{"formula": "PdAgAuAl", "sg": "P4mm, #99", "xc": "r²SCAN", "CIE 1976 lightness": 87, "redness (a*)": 3, "CIELAB b*": 13, "chroma (C*ab)": 13}